DFT results

formula & space group & system & experiment & method & remark & surface energy [J/m2] \\
\hline
MgCdSSe & Cm & (010) surface, 10.4 Å film & - & r2SCAN meta-GGA & - & 0.46 \\
tetragonal RuY2F2 & No. 139 & (100) surface, 3.5 Å thin film & - & vdW-DF-C09 & doubtful: it includes the strain energy of another functional's geometry & 1.43 \\
BaCF(010) surface & C2/m, no. 12 & 10.8 Å thick film & - & mBEEF & doubtful: it includes the strain energy of another functional's geometry & 0.55 \\
Pd2NiSn4 & R-3m & (10-11) surface, 7.2 Å film & - & MACE-MPA-0 (machine-learned potential) & - & 0.66 \\
Mg$_{2}$Sn$_{2}$GeO$_{8}$(100) surface & C2/m, no. 12 & 5.0 Å thick film & - & r2SCAN+rVV10 & - & 0.82 \\
Cd$_{2}$Hg$_{2}$ZnS$_{5}$(100) surface & I$\bar{4}$m2, no. 119 & 6.1 Å thick film & - & DFT-LDA & - & 0.60 \\
Mg2ZrIr3 & Cmmm & (010) surface, 6.7 Å film & - & DFT-LDA & doubtful: it includes the strain energy of another functional's geometry & 2.42 \\
In2GaPSb2 & I-4m2 & (100) surface, 4.4 Å film & - & HSE06 hybrid DFT & doubtful: it includes the strain energy of another functional's geometry & 0.40 \\
TaW$_{2}$MoP$_{4}$(11$\bar{2}$0) surface & P$\bar{6}$m2, no. 187 & 8.1 Å thick film & - & SevenNet-l3i5 (machine-learned potential) & - & 2.06 \\
Cs$_{2}$K$_{2}$CdP$_{2}$(11$\bar{2}$0) surface & R$\bar{3}$m, no. 166 & 14.4 Å thick film & - & DFT-LDA & doubtful: it includes the strain energy of another functional's geometry & 0.31 \\
CuPtSb(110) surface & Cmce, no. 64 & 9.8 Å thick film & - & HSE06 hybrid DFT & doubtful: it includes the strain energy of another functional's geometry & 1.00 \\
GdTlTe$_{2}$(11$\bar{2}$0) surface & R$\bar{3}$m, no. 166 & 8.8 Å thick film & - & HSE06 hybrid DFT & doubtful: it includes the strain energy of another functional's geometry & 0.44 \\
Sc$_{3}$RhGa$_{3}$Si$_{2}$(10$\bar{1}$0) surface & P$\bar{6}$2m, no. 189 & 17.0 Å thick film & - & DFT (PBEsol) & - & 1.50 \\
Si$_{2}$CGe(100) surface & Fmm2, no. 42 & 12.2 Å thick film & - & DFT (PBEsol) & - & 1.07 \\
KGaSe$_{2}$(001) surface & C2/c, no. 15 & 10.7 Å thick film & - & DFT (PBEsol) & - & 0.35 \\
ZrTaIr$_{2}$(110) surface & P4/mmm, no. 123 & 6.3 Å thick film & - & r2SCAN meta-GGA & - & 2.34 \\
W$_{4}$Rh$_{5}$Zn(110) surface & P4/mmm, no. 123 & 5.8 Å thick film & - & HISS & doubtful: it includes the strain energy of another functional's geometry & 3.34 \\
Pd4Au3Sn2 & C2/m & (010) surface, 4.1 Å film & - & r2SCAN+D3(BJ) & doubtful: it includes the strain energy of another functional's geometry & 1.45 \\
Ni$_{3}$Te$_{2}$Se$_{4}$(110) surface & C2/m, no. 12 & 14.4 Å thick film & - & r2SCAN meta-GGA & - & 0.74 \\
Ti$_{4}$TaRu(010) surface & C2/m, no. 12 & 11.1 Å thick film & - & optB88-vdW & doubtful: it includes the strain energy of another functional's geometry & 2.27 \\
Ti$_{3}$Ir(010) surface & Immm, no. 71 & 8.8 Å thick film & - & HSE03 & doubtful: it includes the strain energy of another functional's geometry & 2.23 \\
hcp elemental tin(0001) surface & - & 16.0 Å thick film & Sn (I41/amd): mean surface energy = 0.69 J/m² & HSE12 & doubtful: it includes the strain energy of another functional's geometry & 0.45 \\
NaHS & R3m & (11-20) surface, 15.5 Å film & - & r2SCAN+D4 & - & 0.35 \\
Ni & Fm-3m & (111) surface, 8.0 Å film & Ni (Fm-3m): mean surface energy = 1.82 J/m² & DFT (PBEsol) & - & 2.30 \\